optB86b-vdW run on TiTaC2 [R-3m], neutral C vacancy (next to 6 Ta), 32-atom cell finished: electronic DOS in a window of about ±0.4 eV centered on the Fermi energy = 0.294 states/eV per atom
WC run on NiSi2, slab cut parallel to the (111) plane, thickness of about 12 Å, with substitution of the outermost Si by V finished: net spin moment = 0.25 Bohr magnetons per atom
PBE+D3(BJ) run on CdZnSSe (11-20) [R3m, no. 160], 6.0-Å-thick slab (remark: doubtful: it includes the strain energy of another functional's geometry) finished: surface energy σ = 0.57 J/m²
GGA-PBE run on rocksalt ZrN (110) [Fm-3m, no. 225], 4.8-Å-thick slab finished: E_vac − EF = 3.17 eV [experiment: ZrN (Fm-3m): work function = 3.9 eV]
GGA-PBE run on AlCu [R-3m, no. 166], point defect Zn_{Al}, sublattice concentration 1/16 finished: substitution energy E_sub = 0.19 eV
GGA-PBE run on B1 ZnO finished: maximum phonon frequency at Γ (simulation cell) = 433.8 cm-1
GGA-PBE run on RbO3 [I4/mcm] (remark: doubtful) finished: electronic DOS in a window of about ±0.4 eV centered on the Fermi energy = 0.678 states/eV per atom
r²SCAN run on SnSi4Ge5 [R3m, no. 160], point defect V_{Ge}⁰ (site 4 of 5), periodic cell with 30 atoms finished: electronic DOS in a window of about ±0.4 eV centered on the Fermi energy = 0.183 states/eV per atom
GGA-PBEsol run on SrCu2Ga (11-20) [R-3m, no. 166], 8.4-Å-thick slab finished: average nearest-neighbor distance = 2.576 Å, distance between the top and bottom atomic planes of the slab = 6.614 Å, shortest interatomic contact = 2.413 Å
r²SCAN run on Cd4Se3Te [Pmm2] finished: maximum phonon frequency at Γ (simulation cell) = 184.2 cm-1
mBJ run on InGa3Sb4 [P-43m, no. 215] finished: me* = 0.04 m0
GGA-PBE run on Ti2CN (010) [Pmmn, no. 59], 8.5-Å-thick slab finished: E_vac − EF = 3.46 eV
r2SCAN+D3(BJ) run on SnPt2S2Se4 [C2, no. 5], ultrathin sheet, layer count 1 finished: cleaving energy = 0.31 J/m²
DFT-LDA run on r-TiAl2 (001), 12.1-Å-thick slab finished: E_vac − EF = 4.48 eV
GGA-PBEsol run on In3Ga2P2As3 (11-20) [R3m, no. 160], 8.2-Å-thick slab finished: ionisation energy = 5.07 eV
GGA-PBE run on BaBe3O4 [P-62c, no. 190], point defect Cl_{O} (5-fold site), sublattice concentration 1/32 finished: total magnetization of the cell = 1 μB, largest local magnetic moment (spin contribution) = 0.035 μB